Within PW6B95-D3(BJ)//ωB97X-D3(BJ), the gas-phase ligand exchange SiH2I2 + Al(C2H5)3 → SiHI2CH2CH3 + AlH(C2H5)2 (remark: not checked against measurements) is found to have a reaction enthalpy at 298 K of -23.5 kJ/mol. Within PBE0-D3(BJ), the gas-phase reaction SiH3Me → SiHMe + H2 is found to have a reaction enthalpy at 298 K of 247.1 kJ/mol and a reaction entropy at 298 K and 1 bar of 136 J/(mol K). Within CCSD(T)//PBE0-D3(BJ), the gas-phase reaction ZrCl4 → ZrCl3 + Cl (remark: not checked against measurements) is found to have a reaction enthalpy at 298 K of 469.7 kJ/mol. Within PBE0-D3(BJ)//ωB97X-D3(BJ), the gas-phase silylation NbI5 + SiH4 → Nb(SiH3)I4 + HI (remark: not checked against measurements) is found to have a reaction enthalpy at 298 K of 75.8 kJ/mol. Within r²SCAN-D4//ωB97X-D3(BJ), the gas-phase reaction of Mo(N(CH3)2)4 with SiH4 to form Mo(N(CH3)2)3(SiH3) and HN(CH3)2 (remark: not checked against measurements; a ground state's spin is unsure) is found to have a reaction enthalpy at 298 K of 45.1 kJ/mol. Within PBE0-D3(BJ), the gas-phase reaction Mo((CH3)3CN)2(N(CH3)2)2 → Mo((CH3)3CN)2(CH3NCH2) + HN(CH3)2 (remark: not checked against measurements) is found to have a reaction enthalpy at 298 K of 218.2 kJ/mol and a reaction entropy at 298 K and 1 bar of 173 J/(mol K). Within r²SCAN-D4//PBE0-D3(BJ), the gas-phase reaction Zr(nBu)Cl3 → ZrHCl3 + C4H8 (C4H8: 1-butene) (remark: not checked against measurements) is found to have a reaction enthalpy at 298 K of 142.5 kJ/mol. the gas-phase reaction CH2CHCHCO → CH2CHCH + CO was studied in PBE0-D3(BJ) (remark: not checked against measurements; a species has a lower, rearranged form), where its reaction enthalpy at 298 K equals 293.6 kJ/mol and its reaction entropy at 298 K and 1 bar equals 161 J/(mol K).